First-principles data

Within LAK, a neutral indium vacancy (V_In) in tetragonal InN in I4/mmm (biaxially strained by -2.4% in the (001) plane, supercell of 32 atoms, indium-rich) (remark: doubtful: it includes the strain energy of another functional's geometry) is found to have a ΔEf of 4.1 eV. Within DFT-LDA, a neutral N vacancy in Y2NCl3 in Pbcn (24-atom cell, from the pure elements) (remark: doubtful: it includes the strain energy of another functional's geometry) is found to have a ΔEf of 5.4 eV. Within HSE06 hybrid DFT, a neutral scandium vacancy (V_Sc) (13-fold site) in trigonal Sc6PtSn2 in P31m (27-atom cell, μi = μi(pure element)) (remark: doubtful: it includes the strain energy of another functional's geometry) is found to have a ΔEf of 1.8 eV. A neutral interstitial oxygen atom (O_i) in tetragonal Sr2MgAu4Ge3 in P-4m2 (30-atom cell, μi = μi(pure element)) was studied in N12 (remark: doubtful: it includes the strain energy of another functional's geometry), where its ΔEf equals -2.6 eV. A neutral palladium vacancy (V_Pd) (8-fold site) in tetragonal Pd7SnSb2 in I4/mmm (30-atom cell, μi = μi(pure element)) was studied in r2SCAN meta-GGA, where its ΔEf equals 0.9 eV. A neutral Zn-on-Y antisite (next to 2 Se, 3 Te and 1 Zn) in Y8ZnTe4Se3 in R-3m (32-atom cell, from the pure elements) was studied in r2SCAN+SOC (remark: doubtful: it includes the strain energy of another functional's geometry), where its ΔEf equals 2.2 eV. Within HSE06 hybrid DFT, a neutral copper vacancy (V_Cu) (site 3 of 3) in trigonal RuCu3Al6 in P3m1 (30-atom cell, μi = μi(pure element)) (remark: doubtful: it includes the strain energy of another functional's geometry) is found to have a ΔEf of 1.4 eV. Within r2SCAN meta-GGA, a neutral rhodium vacancy (V_Rh) in cubic RhNiZn2 in Fm-3m (32-atom cell, μi = μi(pure element)) is found to have a ΔEf of 1.1 eV. Within SevenNet-l3i5 (machine-learned potential), a neutral molybdenum vacancy (V_Mo) (site 1 of 3) in rhombohedral Mo7Cr in R-3m (32-atom supercell, Cr-rich conditions) is found to have a ΔEf of 3.1 eV. A neutral Cu vacancy in HfPd5Cu2 in C2/m (32-atom cell, from the pure elements) was studied in HSE06 hybrid DFT (remark: doubtful: it includes the strain energy of another functional's geometry), where its ΔEf equals 1.1 eV. Within r2SCAN+D3(BJ), a neutral Ge-on-Sn antisite (next to 3 S and 3 Se) in SnGeSSe3 in P3m1 (36-atom cell, from the pure elements) is found to have a ΔEf of 0.8 eV. Within r2SCAN meta-GGA, a neutral sulfur vacancy (V_S) in tetragonal HgS in P42/mnm (32-atom supercell, Hg-rich conditions) is found to have a ΔEf of 0.9 eV.